First-principles data

single NbOI₂-type layer of NbOFCl placed with F at the top and Cl at the bottom, energy-minimized from a polar starting model / r²SCAN (remark: not checked against measurements; another form is lower than the polar one) / metal-ion effective charge averaged over its polar off-centering: 9.8 e
an SnS-type monolayer of PbSnSSe (Sn and S above, Pb and Se below), relaxed from a polar start / r2SCAN+rVV10 (remark: not checked against measurements; another form is lower than the polar one) / metal-ion effective charge averaged over its polar off-centering: 4.3 e
SnS-type SnGeSSe monolayer in which Ge and Se sit on the upper side and Sn and S on the lower side, energy-minimized from a polar starting model / r²SCAN (remark: not checked against measurements) / metal-ion effective charge averaged over its polar off-centering: 4.3 e